gaseous Co(NO), name: nitrosylcobalt; B2GP-PLYP-D3(BJ)//ωB97X-D3(BJ) (remark: not checked against measurements; a ground state's spin is unsure; lacks the spin-orbit correction); vertical electron affinity: 1.34 eV
gaseous Fe(CO)(NO)2, name: carbonyldinitrosyliron; B2GP-PLYP-D3(BJ)//ωB97X-D3(BJ) (remark: not checked against measurements); vertical electron affinity: 0.96 eV
gaseous Cr(CO)4, name: tetracarbonylchromium; CCSD(T)//ωB97X-D3(BJ) (remark: not checked against measurements); vertical electron affinity: 1.53 eV; anion vertical detachment energy: 1.97 eV
gaseous Ti(CF3)4, name: tetrakis(trifluoromethyl)titanium; B2GP-PLYP-D3(BJ)//ωB97X-D3(BJ) (remark: not checked against measurements); vertical electron affinity: 3.26 eV; adiabatic electron affinity: 3.95 eV; anion vertical detachment energy: 4.48 eV
gaseous CrO2H(OiPr), name: hydrido(isopropoxo)dioxochromium; CCSD(T)//ωB97X-D3(BJ) (remark: not checked against measurements; a large triples correction); vertical electron affinity: 1.57 eV; adiabatic electron affinity: 2.32 eV; anion vertical detachment energy: 2.70 eV
gaseous NiF(iPr-amd), name: (N,N'-diisopropylacetamidinato)fluoronickel; PBE0-D3(BJ)//ωB97X-D3(BJ) (remark: not checked against measurements; the double hybrid and the other functionals disagree); vertical electron affinity: 0.80 eV